Calculated properties

According to r2SCAN, an O atom (bonded to 1 In, 1 Ga and 2 Zn; to 1 In, 1 Ga and 1 Zn without the defect; 3.58 Å from the defect) at an O vacancy holding one H (charge -1; as H on metal; the missing O was bonded to 2 In, 1 Ga and 1 Zn; nearest metals Zn at 1.7 Å, Ga at 1.7 Å, In at 2.0 Å, In at 2.3 Å and Zn at 3.2 Å) in melt-quenched amorphous InGaZnO4 (quench rate 3 K/ps) (remark: such values missed their lab check; a learned potential made the glass; it may ionize in a larger cell; metals trap two of the electrons, and in HSE06 such forms are almost never as stable as charge +1) has an electric quadrupole coupling constant C_Q of the O-17 nucleus of -2.13 MHz and a ηQ of 0.39.